Computed values

[HSE06] ZnTe (F-43m), Al on Zn's site, charge +1: isotropic on-site force constant of Al = 8.4 eV/Å²